Calculated properties

- Ga2S3 [Imm2, orthorhombic], ε_biax = -0.5% in the (001) plane: PBEsol strain energy per atom 0.358 meV/atom, average in-plane stress (tensile positive) -0.402 GPa